First-principles data

| Compound | Space group | Theory | Interband ε2 averaged over 800–2500 nm |
|---|---|---|---|
| monoclinic InIr2Y2 | C2/c, no. 15 | r²SCAN | 29 |
| hexagonal PbZr2C | P6_3/mmc, no. 194 | r²SCAN | 24 |
| hexagonal ZrY3Sb5 | P6_3/mcm, no. 193 | r2SCAN+rVV10 | 22 |
| hexagonal Rh6MgGe3P | P-6m2, no. 187 | r²SCAN | 31 |
| monoclinic IrNi3Ge4 | Pm, no. 6 | r²SCAN | 30 |
| monoclinic Zr2Te3 | C2/m, no. 12 | r2SCAN+rVV10 | 22 |
| orthorhombic SnCu5Pd6 | Cmmm, no. 65 | r²SCAN | 36 |
| monoclinic Mo3Hf2Si4 | P2_1/c, no. 14 | r²SCAN | 42 |
| orthorhombic IrNiMg2Ge2 | Ibam, no. 72 | r²SCAN | 28 |
| orthorhombic Rh2Ti | Pnma, no. 62 | r²SCAN | 50 |
| MoNi2Pt2 | C2/m | r²SCAN | 60 |
| orthorhombic TiScB4 | Immm, no. 71 | r²SCAN | 11 |
| Y3Ir4P4 | Immm | r²SCAN | 21 |
| tetragonal IrRuYSi2 | I-4m2, no. 119 | r²SCAN | 18 |
| ZrNbCu2Ge4 | P4mm | r²SCAN | 31 |
| orthorhombic ZnNi2La2 | Immm, no. 71 | r²SCAN | 39 |
| BaSrRh2N2 | P-4m2 | r²SCAN | 9.4 |
| Sc3Rh2PdGa3 | P-62m | r²SCAN | 41 |
| Hf6N | P-31c | r²SCAN | 35 |
| trigonal Al2Co2Si | P-3m1, no. 164 | r²SCAN | 16 |
| W2OsB2 | Pnnm | r²SCAN | 59 |
| tetragonal MoZrSi | I4/mmm, no. 139 | r²SCAN | 37 |
| cubic Ti4Cu3LaO12 | Im-3, no. 204 | r2SCAN+U | 0.77 |
| Ta4SiSb2 | I4/mcm | r²SCAN | 24 |
| tetragonal Nb7SrO9 | P4/mmm, no. 123 | r²SCAN | 18 |
| tetragonal GaCa2SrO | P4/mmm, no. 123 | r²SCAN | 4.7 |
| monoclinic Sn3IrGe | C2/m, no. 12 | r²SCAN | 37 |
| cubic SnPd2Mg | Fm-3m, no. 225 | r²SCAN | 3.3 |
| hexagonal In3IrSr2 | P6_3/mmc, no. 194 | r²SCAN | 26 |
| tetragonal Bi2AgY | P4/nmm, no. 129 | r2SCAN+rVV10 | 22 |
| orthorhombic Zn3Nd2Ge6 | Cmcm, no. 63 | r²SCAN | 27 |
| tetragonal ZnAuIr | P4/nmm, no. 129 | r²SCAN | 36 |